According to r²SCAN, Ca2RhZrO6 (P21/c) has a magnetization M of 0.10 μB per atom.

According to r²SCAN, HfFe<sub>2</sub>P<sub>2</sub> (P2<sub>1</sub>/m, No. 11) has a magnetization M of 0.00 μB per atom.

At the r2SCAN+U level, Tl<sub>2</sub>NpTe<sub>2</sub>O<sub>8</sub> (P-1, No. 2) shows a magnetization M of 0.00 μB per atom.

At the r2SCAN+U+rVV10 level, PbMn<sub>3</sub>Br<sub>8</sub> (R-3m, No. 166) shows a magnetization M of 0.00 μB per atom.

At the r2SCAN+U level, NiVO<sub>4</sub> (Imma, No. 74) shows a magnetization M of 0.00 μB per atom.

According to r²SCAN, La<sub>2</sub>CrPd<sub>3</sub>As<sub>4</sub> (P-4m2, No. 115) has a magnetization M of 0.38 μB per atom.

According to r2SCAN+rVV10, TlUS<sub>3</sub> (Pm-3m, No. 221) has a magnetization M of 0.00 μB per atom.

According to r2SCAN+U, RbCdPuBr<sub>6</sub> (P-31c, No. 163) has a magnetization M of 0.56 μB per atom.

According to r2SCAN+U+rVV10, C<sub>22</sub>H<sub>34</sub>CoN<sub>2</sub>O<sub>20</sub>Zn (P-1, No. 2) has a magnetization M of 0.04 μB per atom.

At the r²SCAN level, Gd4SiS3 (I4/mmm) shows a magnetization M of 0.00 μB per atom.

According to r²SCAN, Cr<sub>4</sub>ZnGeC<sub>2</sub> (P-6m2, No. 187) has a magnetization M of 0.07 μB per atom.

According to r2SCAN+U, TlHg<sub>2</sub>MoF<sub>6</sub> (Immm, No. 71) has a magnetization M of 0.10 μB per atom.